Simulation summary

Mg2MnTaN4 [No. 10] by r²SCAN with spin–orbit coupling => magneto-crystalline anisotropy energy density K_MCA 0.15 MJ/m³, magnetic anisotropy energy (MAE) 0.078 meV per magnetic atom, magnetocrystalline anisotropy field μ₀H_A 0.70 T, magnetic hardness parameter √(K/(μ₀M_s²)) 0.80, upper limit of the energy product 60 kJ/m³, net spin magnetization 0.55 T
C16H10AgF6N4O2Sb [No. 2] by r²SCAN+rVV10 => mean atoms-in-molecules (AIM) charge on Ag 0.75 e, mean atoms-in-molecules (AIM) charge on Sb 3.39 e, mean atoms-in-molecules (AIM) charge on C 0.29 e, mean atoms-in-molecules (AIM) charge on O -1.16 e, mean atoms-in-molecules (AIM) charge on N -1.04 e, mean atoms-in-molecules (AIM) charge on H 0.21 e
Ca2InS4 [No. 2] by r2SCAN => elastic stiffness C44 21.6 GPa, elastic stiffness C55 26.0 GPa, elastic stiffness C66 26.0 GPa, elastic stiffness C14 0.5 GPa, elastic stiffness C15 -0.5 GPa, elastic stiffness C16 0.4 GPa
ZnTa2O6 [P42/mnm] by r²SCAN shifted to the HSE06 gap => RI at 589 nm (polarization ⊥ c) 2.20, refractive index n_c at 589 nm 2.27